DFT results

When tetragonal RhAuBi4 (space group I422) is calculated with DFT-LDA, the density of states within about 0.2 eV of the Fermi level is 0.533 states/eV per atom. We ran HSE06@PBE on a two-dimensional structure of ordered HfS1.5Se0.5 (uniaxial ΔL/L_0 = +0.75% along the in-plane direction orthogonal to a shortest lattice vector) and found that its calculated smallest direct gap is 1.889 eV.